First-principles data

r2SCAN meta-GGA predicts that rhombohedral Al7Pd2Y3 [R-3m] (+2% uniaxial strain along [0001]) has a computed bandgap of 0.00 eV.